Calculations on a surface N atom (bonded to 2 Si, and to Si of the adsorbate; 0.1 Å below the adsorbate-free surface's top heavy atom) beside reacted SiMe3Cl (split into C3H8Si (on N and Si), H (on N) and Cl (on Si)) on bare β-Si3N4(0001) (coverage 0.67 per nm²) with r2SCAN on r2SCAN+rVV10 geometries (remark: the surface is metastable, as it has a lower form; other products may be lower) yield a Bader charge of N (ground state) of -2.30 e and a Bader charge of N (with the core hole, counting its charge) of -1.72 e.